Q: What does rev-vdW-DF2//r2SCAN+rVV10 give for F-covered 4H-SiC(11$\bar{2}$0) (bare starting surface, 1.9 F nm⁻²) (1.07 nm² cell) (remark: r2SCAN+rVV10 missed its lab check on level shifts)?
A: The vacuum level shift relative to the unmodified surface, referenced to the electrostatic potential deep in the slab is 0.35 eV.

Task: estimate the HSE06//r2SCAN+rVV10 result for bare tetragonal SrTiO$_3$(001), TiO$_2$-ended, after 2.5 O per nm² were each replaced by 2 Cl (1.21 nm² cell).
Answer: vacuum level shift relative to the unmodified surface, referenced to the electrostatic potential deep in the slab 1.80 eV

Task: estimate the HSE06//r2SCAN+rVV10 result for initially bare Si(111), with adatoms and rest atoms (2×2), after adsorbing 3.9 I per nm² (1.53 nm² cell) (remark: a rebuilt layer, which a real surface needn't reach; r2SCAN+rVV10 missed its lab check on level shifts).
Answer: vacuum level shift relative to the unmodified surface, referenced to the electrostatic potential deep in the slab 0.34 eV

Q: What does HSE06//r2SCAN+rVV10 give for a rearranged form of hydroxylated hexagonal La2O3(0001), with OH, after adsorbing 6.7 HCl per nm² (1.20 nm² cell) (remark: a rebuilt layer, which a real surface needn't reach)?
A: The vacuum level shift relative to the unmodified surface, referenced to the electrostatic potential deep in the slab is 2.03 eV.

Q: What does rev-vdW-DF2//r2SCAN+rVV10 give for pristine GaAs(110) after adsorption of 4.4 HBr/nm² (1.35 nm² cell) (remark: r2SCAN+rVV10 missed its lab check on level shifts)?
A: The vacuum level shift relative to the unmodified surface, referenced to the electrostatic potential deep in the slab is 0.92 eV.

Q: What does HSE06//r2SCAN+rVV10 give for initially clean amorphous Al$_2$O$_3$ with 2.7 O atoms per nm² replaced by S (1.11 nm² cell) (remark: a rebuilt layer, which a real surface needn't reach; one patch of a glass that a learned potential made)?
A: The vacuum level shift relative to the unmodified surface, referenced to the electrostatic potential deep in the slab is 0.56 eV.

Task: estimate the HSE06//r2SCAN+rVV10 result for the hydroxylated MgO(111) surface (13.1 bridging OH per nm²) after substitution of 1.1 OH per nm² with Br (0.92 nm² cell).
Answer: vacuum level shift relative to the unmodified surface, referenced to the electrostatic potential deep in the slab 1.39 eV

Q: What does RPBE//r2SCAN+rVV10 give for GaN (10$\bar{1}$0) slab, F-capped at every top Ga and H-capped at every top N, with 6.1 HF/nm² adsorbed (0.99 nm² cell) (remark: a rebuilt layer, which a real surface needn't reach)?
A: The vacuum level shift relative to the unmodified surface, referenced to the electrostatic potential deep in the slab is 0.73 eV.

Q: What does RPBE//r2SCAN+rVV10 give for restructured clean β-Si$_3$N$_4$(0001) after a surface uptake of 6.0 HF nm⁻² (1.50 nm² cell) (remark: a rebuilt layer, which a real surface needn't reach)?
A: The vacuum level shift relative to the unmodified surface, referenced to the electrostatic potential deep in the slab is -0.30 eV.

Task: estimate the rev-vdW-DF2//r2SCAN+rVV10 result for initially clean InP(110) after adsorption of 12.2 O atoms per nm² (1.47 nm² cell) (remark: a rebuilt layer, which a real surface needn't reach; r2SCAN+rVV10 missed its lab check on level shifts).
Answer: vacuum level shift relative to the unmodified surface, referenced to the electrostatic potential deep in the slab 0.39 eV

Task: estimate the HSE06//r2SCAN+rVV10 result for AlN(0001) at θ(F) = 0.75 ML with respect to top-layer Al, with 2.0 × 10¹⁴ HF cm⁻² adsorbed (1.00 nm² cell) (remark: a rebuilt layer, which a real surface needn't reach; the polar slab has an unscreened field).
Answer: vacuum level shift relative to the unmodified surface, referenced to the electrostatic potential deep in the slab 0.13 eV

Task: estimate the RPBE//r2SCAN+rVV10 result for initially bare Ge(100), with buckled dimers (p(2×2)), after adsorbing 3.1 S per nm² (1.28 nm² cell) (remark: a rebuilt layer, which a real surface needn't reach; r2SCAN+rVV10 missed its lab check on level shifts).
Answer: vacuum level shift relative to the unmodified surface, referenced to the electrostatic potential deep in the slab 0.91 eV